crystal; case; method; remark; Maxwellian electron-impact ionization rate coefficient at T_e = 2 eV [m³/s]; Maxwellian electron-impact ionization rate coefficient at T_e = 3 eV [m³/s]; Maxwellian electron-impact ionization rate coefficient at T_e = 5 eV [m³/s]; Maxwellian electron-impact ionization rate coefficient at T_e = 10 eV [m³/s]
gaseous ZnCl2; name: zinc dichloride; binary-encounter-Bethe (BEB) theory on Hartree-Fock orbitals with an ωB97M-V threshold; not checked against measurements; 1.4e-16; 1.5e-15; 1.1e-14; 6e-14